First-principles data

We ran r²SCAN+rVV10 on the removal of one surface atom as AlI3(g) on I-covered Al(110) at a coverage of 13.3 I atoms/nm², starting from the clean surface (periodic surface cell, 0.90 nm² in area) (remark: not checked against measurements; a rebuilt layer, which a real surface needn't reach; an upper bound) and found that its removal energy (at the easiest site found, with any ligands taken from the surface) is -0.19 eV. When the removal of one surface atom as SiI2(g) on I-exchanged Si(111):H (one H per top Si atom) with 5.2 H per nm² converted to I (periodic surface cell, 1.15 nm² in area) is calculated with RPBE//r²SCAN+rVV10 (remark: not checked against measurements; an upper bound), the removal energy (at the easiest site found, with any ligands taken from the surface) is 3.92 eV. We ran rev-vdW-DF2//r²SCAN+rVV10 on the removal of one surface atom as GeBr4(g) on initially bare Si0.5Ge0.5(100), with buckled dimers (p(2×2)), after adsorbing 4.9 Br per nm² (1.23 nm² cell) (remark: not checked against measurements; an upper bound; one random arrangement of the alloy) and found that its removal energy (at the easiest site found, with any ligands taken from the surface) is 5.74 eV. When the removal of one surface atom as HfF4(g) on amorphous HfO2 with 6.7 OH/nm² after adsorption of 6.7 HF/nm² (periodic surface cell, 1.20 nm² in area) is calculated with RPBE//r²SCAN+rVV10 (remark: not checked against measurements; a rebuilt layer, which a real surface needn't reach; an upper bound; one patch of a glass that a learned potential made), the removal energy (at the easiest site found, with any ligands taken from the surface) is 3.04 eV.